Task: estimate the HSE result for a Ge atom (bonded to 4 O at 1.72 to 1.75 Å; 5.0 Å into the amorphous GeO2 from the interface) in a stack of GeO<sub>2</sub>/Ge(001) structure after nitridation (remark: one small model of the interface).
Answer: intrinsic-atomic-orbital (IAO) charge of Ge (ground state) 1.67 e